Hf₂WAl₂Ga (C2/m)
functional: r²SCAN
average distance between Hf and its 16 nearest neighbours: 3.125 Å